Within PBEsol ΔSCF on r²SCAN+rVV10 geometries, a surface Mo atom (bonded to 10 Mo, and to N of the adsorbate; 0.1 Å above the adsorbate-free surface's top heavy atom) beside intact adsorbed (3-aminopropyl)triethoxysilane on bare Mo(110) (coverage 0.65 per nm²) (remark: its lab check passed, but had no case like this) is found to have a Mo 3d5/2 BE (vs. EF, one-point calibration to experiment) of 227.76 eV and a XPS chemical shift of Mo 3d5/2 from the substrate component of -0.14 eV.